Calculations on monoclinic Hg₂SSeTe₄Zn₄ (space group #5) with DFT (r2SCAN) yield a mh* (harmonic average over directions) of 0.166 m₀.
With PBE+D3(BJ), we obtain for rhombohedral ordered GaP₀.₄As₀.₆ (space group #160) (uniaxial strain ε = +0.75% along [11-20]) a mh* (harmonic average over directions) of 0.125 m₀.
Calculations on rhombohedral Ge₂N₄Si (space group #160) with GLLB-SC yield a mh* (harmonic average over directions) of 0.953 m₀.
With vdW-DF-cx, we obtain for KCaCO3F (space group P-6m2) (-1% biaxial strain in the (0001) plane) (remark: doubtful) a mh* (harmonic average over directions) of 1.387 m₀.
With DFT (r2SCAN), we obtain for monoclinic O₇Sc₂Ti₂ (space group #12) (remark: doubtful) a mh* (harmonic average over directions) of 1.373 m₀.
With DFT (PBE), we obtain for cubic Ge₃N₄ (space group #220) (under biaxial strain of -1.5% in the (111) plane) (remark: doubtful) a mh* (harmonic average over directions) of 1.473 m₀.
Calculations on tetragonal ordered NaCl₀.₂Br₀.₈ (space group #139) with DFT (PBE) (remark: doubtful) yield a mh* (harmonic average over directions) of 1.253 m₀.
Calculations on ZnCdGaAl3O8 (space group R3m) with AM05 yield a mh* (harmonic average over directions) of 0.979 m₀.
With DFT (r2SCAN), we obtain for orthorhombic Na₂O₅Si₂ (space group #37) (under biaxial strain of +1% in the (001) plane) (remark: doubtful) a mh* (harmonic average over directions) of 3.853 m₀.
Calculations on Cd3ZnTe2Se2 (space group Pm) with PBE+D4 yield a mh* (harmonic average over directions) of 0.158 m₀.
With revPBE, we obtain for tetragonal ordered Sc₀.₆In₀.₄N (space group #139) a mh* (harmonic average over directions) of 0.549 m₀.
With DFT-LDA, we obtain for orthorhombic HfO₈Si₂Zr (space group #25) (same cell size and shape as HfZrTi₂O₈) (remark: doubtful) a mh* (harmonic average over directions) of 1.753 m₀.